Zr2TiNiIr2Al3 (Amm2) by DFT-r2SCAN -> avg. Bader vol. (Zr) 13.3 Å^3, avg. Bader vol. (Ti) 10.1 Å^3, avg. Bader vol. (Ni) 24.6 Å^3, avg. Bader vol. (Ir) 28.1 Å^3, avg. Bader vol. (Al) 9.2 Å^3
holmium telluride HoTe3 (Cmcm) by r²SCAN+rVV10 -> avg. Bader vol. (Ho) 17.0 Å^3, avg. Bader vol. (Te) 33.8 Å^3
Ca2AlTiO6 (P21/c) by DFT-r2SCAN -> avg. Bader vol. (Ca) 11.4 Å^3, avg. Bader vol. (Al) 3.0 Å^3, avg. Bader vol. (Ti) 6.5 Å^3, avg. Bader vol. (O) 12.5 Å^3
scandium plutonium bromide ScPu2Br6 (C2/m) by r²SCAN+rVV10 -> avg. Bader vol. (Sc) 11.8 Å^3, avg. Bader vol. (Pu) 23.8 Å^3, avg. Bader vol. (Br) 35.3 Å^3
lutetium zirconium antimonide LuZrSb (I4/mmm) by DFT-r2SCAN -> avg. Bader vol. (Lu) 17.5 Å^3, avg. Bader vol. (Zr) 19.9 Å^3, avg. Bader vol. (Sb) 35.8 Å^3
bismuth scandium oxide Bi3ScO6 (R-3) by DFT-r2SCAN -> avg. Bader vol. (Bi) 20.0 Å^3, avg. Bader vol. (Sc) 8.4 Å^3, avg. Bader vol. (O) 15.3 Å^3
Tl5In2GaSe8 (P-42m) by r²SCAN+rVV10 -> avg. Bader vol. (Tl) 26.9 Å^3, avg. Bader vol. (In) 19.5 Å^3, avg. Bader vol. (Ga) 14.2 Å^3, avg. Bader vol. (Se) 31.5 Å^3
SrAu2F8 (I422) by DFT-r2SCAN -> avg. Bader vol. (Sr) 16.6 Å^3, avg. Bader vol. (Au) 17.2 Å^3, avg. Bader vol. (F) 15.3 Å^3
Rh4SiP (R-3m) by DFT-r2SCAN -> avg. Bader vol. (Rh) 16.1 Å^3, avg. Bader vol. (Si) 9.0 Å^3, avg. Bader vol. (P) 11.5 Å^3
Sc2InSn3 intermetallic (I41/amd) by DFT-r2SCAN -> avg. Bader vol. (Sc) 12.9 Å^3, avg. Bader vol. (In) 24.3 Å^3, avg. Bader vol. (Sn) 29.8 Å^3
PrCuSn2 intermetallic (Cmcm) by DFT-r2SCAN -> avg. Bader vol. (Pr) 23.4 Å^3, avg. Bader vol. (Cu) 16.7 Å^3, avg. Bader vol. (Sn) 27.7 Å^3
C18H6Ag2N14 (P21/c) by r²SCAN+rVV10 -> avg. Bader vol. (Ag) 19.3 Å^3, avg. Bader vol. (C) 9.3 Å^3, avg. Bader vol. (N) 16.0 Å^3, avg. Bader vol. (H) 5.9 Å^3
YMg2Pd3 intermetallic (P4/mmm) by DFT-r2SCAN -> avg. Bader vol. (Y) 14.8 Å^3, avg. Bader vol. (Mg) 5.8 Å^3, avg. Bader vol. (Pd) 26.6 Å^3
NiBr2F8 (P-1) by r²SCAN+rVV10 -> avg. Bader vol. (Ni) 9.1 Å^3, avg. Bader vol. (Br) 16.7 Å^3, avg. Bader vol. (F) 14.7 Å^3
Cu6OF11 (P1) by DFT-r2SCAN -> avg. Bader vol. (Cu) 8.9 Å^3, avg. Bader vol. (O) 12.7 Å^3, avg. Bader vol. (F) 12.3 Å^3
gold gallium germanide Au8GaGe2 (P2/m) by DFT-r2SCAN -> avg. Bader vol. (Au) 19.9 Å^3, avg. Bader vol. (Ga) 12.0 Å^3, avg. Bader vol. (Ge) 15.8 Å^3